[r2SCAN on HSE06 geometries] anatase titanium(IV) oxide, Fe(Ti) defect, charge -1, spin 5/2, about D2d symmetry, nucleus: Ti with 6 O at 1.90 to 2.00 Å, 3.03 Å from the atom with the most spin, mean of 4 alike (remark: not checked against measurements): quadrupole coupling eQVzz/h of ⁴⁷Ti = -4.20 MHz